Within rev-vdW-DF2, decomposition of adsorbed Ru(CH₂CHCHCH₂)(CO)₃ to adsorbed Ru(CH₂CHCHCH₂)(CO)₂ and adsorbed CO on Ru(0001) with 10.1 preadsorbed H atoms per nm² (1.59 nm² cell) (remark: the search may have missed a lower arrangement of the layer) is found to have a Ru–O distance in the transition state, breaking bond of 3.14 Å, a ν‡ (magnitude of the imaginary frequency, fixed slab) of 42 cm-1, a net Bader charge of the adsorbate at the transition state of -0.93 e and a ZPE(TS) − ZPE(reactant state) of -0.03 eV.
Within PBEsol on rescaled r2SCAN geometries, Br at an interstitial site in cubic HfN in #225 (most stable site, Br takes a site of N and pushes that atom out, Br next to 4 N and 6 Hf, host N displaced off the lattice sites, Br taken from HBr with release of H2) (remark: not checked against measurements; the small cell strains the interstitial, raising its energy) is found to have a dissolution energy neglecting zero-point vibrations of 10.53 eV and a dissolution energy with r2SCAN zero-point correction of 10.55 eV.
Within harmonic transition-state theory on r2SCAN+rVV10//rev-vdW-DF2, the surface reaction BH₂OC(CF₃)(CHC(CF₃)(O))(ads) → hfac(ads) + BH₂(ads) on Rh(100) (hfac: hexafluoroacetylacetonate) (remark: the same calculation in rev-vdW-DF2 missed its lab check on barriers; a lower, chelated state may have been missed) is found to have a decadic logarithm of the forward rate coefficient in s⁻¹ at 200 °C of 7.0, a decadic logarithm of the forward rate coefficient in s⁻¹ at 300 °C of 8.0 and a decadic logarithm of the forward rate coefficient in s⁻¹ at 400 °C of 8.8.
A pair made of Mg on the Hf site and S on the O site in monoclinic HfO₂ (charge +1, spin 1/2, on the O site with 3 Hf at a mean 2.08 Å, about C1 symmetry, nucleus: O with 3 Hf at 2.06 to 2.16 Å, 2.57 Å from the atom with the most spin) was studied in HSE06 (remark: this charge is never the stable one), where its principal component of A(¹⁷O) with the smallest absolute value equals -12.8 MHz, its ¹⁷O principal hyperfine coupling constant (middle by magnitude) equals -12.9 MHz, its ¹⁷O principal hyperfine coupling constant (largest in magnitude) equals -56.0 MHz and its core-polarization contribution to the ¹⁷O isotropic hyperfine coupling constant equals 11.9 MHz.
Zn₂SnO₄ (P₄₁₂₂) with substitutional W_Sn on 6.25% of Sn sites, 7.7×10²⁰ /cm³ (periodic array of neutral dopants, at the undoped r2SCAN lattice, no spin-orbit coupling) was studied in LAK on r2SCAN geometries (remark: not checked against measurements; dopant states pin the Fermi level, so the carrier count is an estimate), where its Fermi level relative to the conduction band minimum equals 0.804 eV.
Within RPBE//r2SCAN+rVV10, GaN(101̄0):NH₂,H (one NH₂ per top Ga, one H per top N) with 6.1 NH₂ nm⁻² → F (0.99 nm² cell) is found to have a surface-modification-induced change in vacuum level relative to the electrostatic potential at the slab center of 2.52 eV.
Within scalar-relativistic r2SCAN, the Lu + Hg system (two neutral atoms in free space) (lowest electronic state found, spin-unrestricted) is found to have a ⟨S²⟩ at 1 Å of 3.76, a ⟨S²⟩ at 1.1 Å of 3.76, a ⟨S²⟩ at 1.2 Å of 3.76, a ⟨S²⟩ at 1.3 Å of 3.76, a ⟨S²⟩ at 1.4 Å of 3.76 and a ⟨S²⟩ at 1.5 Å of 3.76.
One N2 molecule in amorphous MgAl2O4 (at one cell's bottleneck, in a ring of 3 Al, 3 Mg and 6 O atoms, centred 1.55 Å from the nearest atom of the undisturbed glass, closest contact N to Mg 2.11 Å) was studied in r2SCAN on r2SCAN+rVV10 geometries (remark: not checked against measurements; a learned potential made the glass; bonds of the glass change; a lower path may be missing), where its permeation activation energy E_P (maximum along the most favorable pathway through the glass, measured from the free gas) equals 4.08 eV and its migration energy E_m (deepest site to the peak of the lowest-barrier path across the glass) equals 2.83 eV.
Cd replacing Zn at a mixed edge–screw threading dislocation with an a+c Burgers vector in hexagonal ZnO in #186 (Burgers vector 1/3⟨11-23⟩, line along [0001], glide plane (1-100), lowest core structure found, one defect per 10.4 Å of line) was studied in r2SCAN (remark: this method missed its lab check in Si; may not be converged with the cell's size), where its defect–dislocation binding energy at E_F = E_V + 0.11 eV, positive for attraction equals 0.57 eV and its defect–dislocation binding energy at E_F = E_V + 1.19 eV, positive for attraction equals 0.57 eV.
Within harmonic transition-state theory on r2SCAN+rVV10//rev-vdW-DF2, the splitting of surface-bound Mo(NH)I₃ into surface-bound MoNI₃ and one hydrogen adatom on the (001) face of beta-Mo₂N terminated by molybdenum and nitrogen (remark: the same calculation in rev-vdW-DF2 missed its lab check on barriers; the program warned about an electronic state; further bonds break past the saddle) is found to have a decadic logarithm of the forward rate coefficient in s⁻¹ at 200 °C of 3.5, a decadic logarithm of the forward rate coefficient in s⁻¹ at 300 °C of 5.2, a decadic logarithm of the forward rate coefficient in s⁻¹ at 400 °C of 6.4 and a log10 k_b (s⁻¹ per site, unit coverages) at 300 °C of 1.7.
Within B3LYP-D4/C-PCM, the intermediate in the aqueous cleavage of the Si-H bond of SiH(OH)2-H by water (3 further explicit waters, in pure water, associative path; at this point: adduct) is found to have a distance between the central Si and the leaving H of 1.525 Å.
Pt at an interstitial site in LiNbO3-type LiTaO₃ was studied in r2SCAN (remark: the guest may have taken a host atom's site), where its nearest-neighbour Pt–O distance, charge state +6 equals 1.91 Å, its nearest-neighbour Pt–O distance, charge state +5 equals 1.94 Å, its nearest-neighbour Pt–O distance, charge state +4 equals 2.02 Å and its nearest-neighbour Pt–O distance, charge state +2 equals 2.04 Å.
Li on the Zr site in HfZrO₄ in #4 (an ordered alloy) was studied in r2SCAN with HSE06 band edges (remark: a further charge may be stable), where its maximum stable charge state, q_max equals 2 e and its lowest stable charge state equals -3 e.
A Zn atom (bonded to 4 O; 3.68 Å from the defect) at an O vacancy (charge +2; the missing O was bonded to 1 In and 2 Zn; nearest metals Zn at 2.2 Å, In at 2.2 Å, Zn at 2.2 Å, Zn at 2.5 Å and Zn at 2.8 Å) in indium zinc oxide (amorphous, 1 In per 3 Zn) was studied in r2SCAN (remark: such values missed their lab check; a learned potential made the glass), where its ⁶⁷Zn NQCC (C_Q) equals 19.9 MHz and its η_Q equals 0.77.
Within PBEsol ΔSCF on r2SCAN+rVV10 geometries, a surface Ti atom (bonded to 8 Si, and to Cl of the adsorbate; 0.1 Å above the adsorbate-free surface's top heavy atom; one of 2 alike) beside intact adsorbed WCl5 on bare C54-phase TiSi₂(001) (coverage 0.64 per nm²) (remark: its lab check passed, but had no case like this; the thin slab distorts; the surface is metastable, as it has a lower form; at best metastable, as a reacted form is lower) is found to have a ΔBE(Ti 2p3/2) vs. the substrate peak of 0.64 eV.
A pair made of substitutional As and substitutional P in diamond-cubic Ge in #227 (net spin 1 μB at charge +1 and 0 μB at charge 0, in a metastable form at charge 0) was studied in HSE06 (remark: the pair isn't bound at some charges; such values missed their lab check), where its E_rel (q = +1, from the q = 0 geometry) equals 0.17 eV, its Huang–Rhys factor on the q = +1 potential energy surface, starting from the q = 0 structure equals 11, its energy of the effective phonon mode at charge +1, 1D configuration coordinate for the +1/0 transition equals 16 meV, its E_rel (q = 0, from the q = +1 geometry) equals 0.14 eV, its Huang–Rhys factor on the q = 0 potential energy surface, starting from the q = +1 structure equals 10 and its energy of the effective phonon mode at charge 0, 1D configuration coordinate for the +1/0 transition equals 14 meV.
Within rev-vdW-DF2 with HSE06 band edges, Cd on Mo's site in 2H-MoSe2 in P63/mmc (with the pure elements as reservoirs) (remark: not checked against measurements) is found to have a formation energy with the Fermi level at midgap of 4.43 eV and a favored charge state for the Fermi level at the gap center of -1 e.
the gas-phase dissociative electron attachment e⁻ + Y(NH2)(OEt)2 → Y(NH2)(OEt)⁻ + OEt was studied in CCSD(T)//ωB97X-D3(BJ) (remark: not checked against measurements; a structure keeps a stray imaginary mode), where its 0 K thermochemical threshold energy equals 3.97 eV.
The etch step (*O)3SiF + HF(g) → (*O)2SiF2 + *OH (HF breaking the Si-O back bond; once the site has reacted with 1 HF) on α-quartz SiO₂(0001) with a bare, siloxane-reconstructed surface (1.44 nm² cell) was studied in rev-vdW-DF2//r2SCAN+rVV10 (remark: r2SCAN+rVV10 missed its lab check on barriers), where its E(TS) − E(adsorbed reactants) equals 1.11 eV, its E_TS (relative to separated reactants) equals 0.81 eV and its reverse activation barrier equals 0.63 eV.
A C atom (in C10H24N3W; bonded to N and 3 C; one of 2 alike) of reacted W(NtBu)2(NMe2)2 (split into C10H24N3W (on Mo) and C2H6N (on Mo)) on adsorbate-free Mo(110) (coverage 0.65 per nm²) was studied in RPBE ΔSCF on r2SCAN+rVV10 geometries (remark: not checked against measurements; other products may be lower), where its core-level C 1s binding-energy shift (relative to C bonded to N and 3 C in gaseous W(NtBu)2(NMe2)2, after adding the adsorbate-free surface's work function) equals -0.36 eV.
Within r2SCAN molecular dynamics, one impact of a neutral 50 eV Ar atom on Si(100)-2×1 fully covered by H-Si-Si-H dimers (incident at 75° from the normal, on a line that passes 1.98 Å from H 1.4 Å above the top and 1.01 Å from H 1.4 Å above the top, slab at 0 K, depths below the host's highest atom, negative above it) (remark: one trajectory, not a mean) is found to have a projectile depth after 0.8 fs of -3.87 Å, a projectile depth after 5 fs of -3.70 Å, a projectile depth after 9.2 fs of -3.53 Å, a projectile depth after 13.4 fs of -3.37 Å, a projectile depth after 17.6 fs of -3.21 Å and a projectile depth after 21.8 fs of -3.05 Å.
Within r2SCAN, an extra Ni atom in amorphous GeSe (charge +3, mean over cells' lowest sites) (remark: this method missed its lab check; a learned potential made the glass; charge or spin leaves the guest in some cells) is found to have a d_NN of Ni of 2.30 Å.
Within HSE06 on r2SCAN geometries, In₂O₃ in the Ia-3 structure with 3.12% substitution of In by Mo (9.5×10²⁰ cm⁻³) (periodic array of neutral dopants, site beside 6 O, at the undoped r2SCAN lattice, site symmetry -3, no spin-orbit coupling) (remark: not checked against measurements; another form is close in energy, and other methods may prefer it) is found to have a total spin moment per impurity of 3 Bohr magnetons, a Mo magnetic moment of 2.53 Bohr magnetons and a magnetic moment on the neighbours of Mo of 0.01 Bohr magnetons.
One impact of a neutral 35 eV Ar atom on bare a-InGaZnO₄ (incident along the normal, on a line that passes 0.86 Å from O 2.0 Å below the top and 1.02 Å from Zn 2.0 Å below the top, slab at 0 K) was studied in r2SCAN molecular dynamics (remark: one trajectory, not a mean; a learned potential made the glass), where its largest depth attained by Ar along the inward normal from the uppermost host atom (negative above it) equals 1.34 Å, its closest-approach distance r_min of the projectile to any gallium atom equals 2.37 Å, its closest-approach distance r_min of the projectile to any indium atom equals 3.02 Å, its closest-approach distance r_min of the projectile to any oxygen atom equals 1.63 Å, its closest-approach distance r_min of the projectile to any zinc atom equals 1.48 Å and its maximum recoil energy E_r,max of O slab atoms equals 6.16 eV.